Q: What does HSE give for As on the O site in ZrHfO₄ [P1̄] (ordered alloy, Wyckoff 2i, site environment 1 Hf + 2 Zr + 1 O, d_avg = 2.20 Å)?
A: The shortest As–Zr separation, defect charge -1 is 2.44 Å and the distance of the As atom from the lattice site, charge -1 is 0.95 Å.

Q: What does HSE give for As on the O site in monoclinic ZrO₂ [P2₁/c] (at the 4e position, surrounded by 3 zirconium and 1 oxygen atoms averaging 2.21 Å away)?
A: The shortest As–Zr separation, defect charge -1 is 2.48 Å and the distance of the As atom from the lattice site, charge -1 is 1.01 Å.